C10HgMn2O10 (P-1), (010) biaxial strain, ε = +3% | rVV10 | energy difference ΔE with respect to the unstrained lattice 1.523 meV atom⁻¹ | ⟨σ_∥⟩ (tension positive) 0.474 GPa
CdF2 (cadmium difluoride) (Pnma), (010) biaxial strain, ε = +3% | PBEsol | energy difference ΔE with respect to the unstrained lattice 9.143 meV atom⁻¹ | ⟨σ_∥⟩ (tension positive) 3.993 GPa
rutile vanadium(IV) oxide, under +2.4% shear between [110] and [001] | SevenNet-0 (machine-learned potential) | energy difference ΔE with respect to the unstrained lattice 1.351 meV atom⁻¹ | shear stress 0.328 GPa
Cu7Cd (Fm-3m), ε = +1.5% along [001], all other strain components zero | GFN1-xTB (tight binding) | energy difference ΔE with respect to the unstrained lattice 0.604 meV atom⁻¹ | uniaxial stress (tension positive) 0.908 GPa
Sc3RuCoGa4 (P-6), (0001) biaxial strain, ε = -2.4% | SevenNet-l3i5 (machine-learned potential) | energy difference ΔE with respect to the unstrained lattice 8.854 meV atom⁻¹ | ⟨σ_∥⟩ (tension positive) -3.316 GPa
SnCd3SeTe3 (Amm2), under +1.5% shear between [100] and [010] | PET-OMat-S (machine-learned potential) | energy difference ΔE with respect to the unstrained lattice 0.247 meV atom⁻¹ | shear stress 0.150 GPa
Ba2SrWO6 (C2/m), (010) biaxial strain, ε = +0.75% | PBEsol | energy difference ΔE with respect to the unstrained lattice 0.905 meV atom⁻¹ | ⟨σ_∥⟩ (tension positive) 1.464 GPa
BiNbO4 (bismuth orthoniobate) (C2/c), (010) biaxial strain, ε = -0.75% | PBEsol | energy difference ΔE with respect to the unstrained lattice 1.445 meV atom⁻¹ | ⟨σ_∥⟩ (tension positive) -2.230 GPa